First-principles data

formula; method; binding energy of the molecularly adsorbed state [eV]; hydrogen transfer barrier [eV]; binding energy for dissociative adsorption [eV]; energy release on dissociation of the adsorbed molecule [eV]
CH3SeH at a Ge dimer site on Si(100); CCSD(T) embedded in MP2; 0.890; 0.176; 2.56; 1.67
CH3SH molecule on a single Ge dimer of the germanium (100) surface strained by +1%; Serenity (CCSD(T)-in-PBE projector embedding); 0.899; 0.209; 2.62; 1.72
Si(100) with (CH3)(SiH3)NH adsorbed at a Si–Ge surface dimer; PySCF (PBE0-D3); 1.54; 0.741; 2.56; 1.02
(CH3)(SiH3)PH on a Si–Ge dimer of Si(100) at −1% strain; PySCF (PBE-D3); 1.53; 0.526; 2.36; 0.825
SiH3OH at a Ge dimer site on Ge(100); CCSD(T) embedded in MP2; 0.571; 0.429; 2.11; 1.54
CH3SeH on a Sn–Ge dimer of Si(100) at −1% strain; PySCF (PBE-D3); 0.722; 0.195; 1.89; 1.17